DFT results

Crystal & Case & Theory & Remark & Fluorine-carbon distance in the transition-state geometry, for the bond that breaks [angstrom] & Minimum possible magnitude of the TS imaginary frequency [cm⁻¹] \\
\hline
θ-TaN(0001) with Ta termination, bare & etch step CH3F(g) → CH3 (on 3 Ta) + F (on 3 Ta) (CH3F breaking its C-F bond), 0.89 nm^2 surface supercell & r2SCAN+rVV10 & a structure isn't fully relaxed; the surface is metastable, as it has a lower form & 1.71 & 508 \\